Compound & Symmetry & System & Theory & Remark & Substitutional energy [eV] \\
\hline
Zn₂SSe & Pm & N on the Se site (N_Se) (site 2 of 4), 1 in 8 & r2SCAN+rVV10 & - & 3.05 \\
MgCdSn₂As₄ & I4̄ & Au on the Cd site (Au_Cd), 1 in 8 & DFT-PBEsol & - & 0.95 \\
BaMg₂Au₂ & I4/mmm & Ag on the Au site (Ag_Au), 1 in 10 & PET-OMat-S (machine-learned potential) & - & 0.97 \\
Cr₄CoGaS₈ & F4̄3m & P on the S site (P_S) (next to 1 Co and 3 Cr), 1 in 32 & DFT-PBEsol & doubtful & -0.88 \\
chalcopyrite CdSnAs₂ & I4̄2d & Cu on the Sn site (Cu_Sn), 1 in 8 & MACE-MPA-0 (machine-learned potential) & - & 0.77 \\
alpha-SnO & - & Fe on the Sn site (Fe_Sn), 1 in 16 & DFT (LDA) & doubtful: it includes the strain energy of another functional's geometry & 2.02 \\
Y₈Bi₃SbTe₄ & R3̄m & S on the Te site (S_Te) (site 1 of 2), 1 in 8 & PET-OMAD-S (machine-learned potential) & - & -0.86 \\
BaMg₂ & P6₃/mmc & Ca on the Ba site (Ca_Ba), 1 in 12 & PET-OMat-S (machine-learned potential) & - & 0.03 \\
NaCl-type MnN & - & Bi on the Mn site (Bi_Mn), 1 in 16 & DFT-PBEsol & not the ground state; doubtful & 5.75 \\
Nb₂AsP & C2 & Bi on the P site (Bi_P) (site 2 of 2), 1 in 9 & SG4 & doubtful: it includes the strain energy of another functional's geometry & 3.52 \\
InSb & - & Mo on the In site (Mo_In), 1 in 16 & MACE-MPA-0 (machine-learned potential) & - & 2.58 \\
MgLaNO & Pca2₁ & Ga on the Mg site (Ga_Mg), 1 in 8 & GAM & doubtful: it includes the strain energy of another functional's geometry & 1.67 \\
LiAgGa₂S₄ & I4̄ & Pb on the Ag site (Pb_Ag), 1 in 4 & DFT (r2SCAN) & - & 2.14 \\
Zr₂TiNb₂N₅ & I4mm & C on the N site (C_N) (next to 2 Nb and 4 Zr), 1 in 25 & GAM & doubtful: it includes the strain energy of another functional's geometry & 1.08 \\
TiNi₃Si₈ & R3̄m & Pd on the Ni site (Pd_Ni) (site 2 of 2), 1 in 12 & MS0 & doubtful: it includes the strain energy of another functional's geometry & 0.48 \\
AlB2-type TiB₂ & - & Al on the Ti site (Al_Ti), 1 in 8 & hybrid DFT (HSE06) & - & 3.76 \\